Calculated properties

compound; space group; system; functional; remark; electron band mass [m0]; experiment
Al3Y2BN6; Cm; -; GGA-PBEsol; -; 0.49; -
Na2H8AsPO10; Pm; under 3 GPa pressure; r²SCAN; -; 0.66; -
WMo3S6Se2; P-6m2; +1.5% uniaxial strain along [11-20]; PBE+D3(BJ); doubtful; 0.66; -
Al2Ga3InP6; Cm; +0.8% equibiaxial strain in (100); GGA-PBE; -; 0.13; -
MoWS2Se2; P3m1; (0001) biaxial strain, ε_∥ = -3.6%, ε_⊥ = 0; optB88-vdW; doubtful: the gap is so narrow that the bands may be inverted; 0.61; -
BaSrTi2O6; P4/mmm; +3% uniaxial strain along [001]; GGA-PBEsol; -; 0.56; -
Pb4SSeTe2; Pmm2; -0.8% equibiaxial strain in (010); mBJ+SOC; doubtful; 0.08; -
MoW3S8; P-6m2; +1.5% equibiaxial strain in (0001); GFN1-xTB (tight binding); -; 0.82; -
Cd6S2SeTe3; Cm; -; PBE+D3; -; 0.08; -
YTeI; -; sheet; r²SCAN; -; 0.72; -
Ga7P6As; Imm2; [100] axis strained uniaxially by -1%; DFT-LDA; doubtful; 0.08; -
CdSn2O3; C2/m; -; GGA-PBE; -; 0.42; -
Mg2HfZrO6; P4/mmm; -; DFT-LDA; -; 0.24; -
VAgO3; Fd-3m; fixed AgTaO3 cell; PW91; -; 0.45; -
Ga3InSe4; P3m1; -; PBEsol+D3; -; 0.09; -
wurtzite GaN; P63mc; +2% biaxial strain in the (0001) plane; AM05; -; 0.15; unstrained GaN (P63mc): electron mass 0.2 m_e
SnC; P63mc; +1.5% uniaxial strain along [1-100]; GGA-PBEsol; -; 0.09; -
AlScO3; R3c; -; GGA-PBEsol; doubtful; 2.75; -
trigonal Se; P3221; -2.25% [11-20] uniaxial strain, lateral dimensions fixed; rev-vdW-DF2; -; 0.09; -
Al4Se3S; P3m1; +1.5% equibiaxial strain in (0001); DFT-LDA; -; 0.69; -
VLiK2S4; Fddd; +1% equibiaxial strain in (001); r2SCAN+rVV10; -; 1.67; -
CuCrO2; C2/m; +1% biaxial strain in the (001) plane; GGA-PBEsol; -; 0.88; -
Bi2SnSb2Te7; P-3m1; -; r²SCAN; doubtful: the gap is so narrow that the bands may be inverted; 0.05; -
Ge2In2O5; P-3m1; -; r2SCAN+rVV10; -; 0.20; -
MgZn3O4; P3m1; -1.5% biaxial strain in the (0001) plane; GGA-PBE; -; 0.20; -
ZnCdCl2Br2; Cm; +1% equibiaxial strain in (100); DFT-LDA; -; 0.29; -
KTaO3; Pm-3m; -; DFT-LDA; -; 0.39; electron mass 0.8 m_e (perovskite, density-of-states, Seebeck coefficient)
Al4N3P; P-6m2; -; r2SCAN+D3(BJ); -; 0.26; -
Zr3HfO8; Amm2; (001) biaxial strain, ε_∥ = -1.5%, ε_⊥ = 0; GGA-PBE; -; 0.88; -
Mg7ZnO8; P2/m; -; mBJ; -; 0.44; -
AlInPAs; Pmm2; -; PBEsol+D3(BJ); -; 0.30; -
Sc3InAl2N6; Cm; +0.75% biaxial strain in the (001) plane; GGA-PBEsol; -; 0.49; -